Computed values

α-cristobalite SiO2(101) with 4.9 F per nm², ligand transfer F* + TiBr4 → Br* + TiFBr3, which hands Br to a top Si atom (originally bonded to 3 O and 1 F), 1.63 nm² cell by transition-state theory on HSE06-D3(BJ)//r²SCAN+rVV10 (remark: r2SCAN+rVV10 missed its lab check on barriers) => log10 of the rate of crossing the barrier in s⁻¹ (from the gas at 1 Torr, per free site, 150 °C) -10.6, log10 of the rate of crossing the barrier in s⁻¹ (from the gas at 1 Torr, per free site, 250 °C) -8.6, log10 of the rate of crossing the barrier in s⁻¹ (from the gas at 1 Torr, per free site, 350 °C) -7.2, log10 of the rate constant of crossing the barrier in s⁻¹ (from the adsorbed state, 150 °C) -3.8, log10 of the rate constant of crossing the barrier in s⁻¹ (from the adsorbed state, 250 °C) -0.8, log10 of the rate constant of crossing the barrier in s⁻¹ (from the adsorbed state, 350 °C) 1.2
Ge(100)-(2×1) with mixed SH/H termination, one SH and one H on every dimer, all SH on a common side of the row, etch step (*Ge)2(*GeH)Ge(SH) + H2O(g) → (*Ge)2Ge(OH)(SH) + *GeH2 (H2O breaking the Ge-Ge dimer bond), initial-state site: d(Ge–S) = 2.26 Å, d(Ge–Ge) = 2.45, 2.46, 2.50 Å, cell area 1.28 nm² by transition-state theory on r²SCAN+rVV10 (remark: this method missed its lab check on barriers) => log10 of the rate of crossing the barrier in s⁻¹ (from the gas at 1 Torr, per free site, 25 °C) -13.5, log10 of the rate of crossing the barrier in s⁻¹ (from the gas at 1 Torr, per free site, 250 °C) -6.9, log10 of the rate of crossing the barrier in s⁻¹ (from the gas at 1 Torr, per free site, 600 °C) -3.3, log10 of the rate constant of crossing the barrier in s⁻¹ (from the adsorbed state, 25 °C) -9.5, log10 of the rate constant of crossing the barrier in s⁻¹ (from the adsorbed state, 250 °C) -0.5, log10 of the rate constant of crossing the barrier in s⁻¹ (from the adsorbed state, 600 °C) 4.3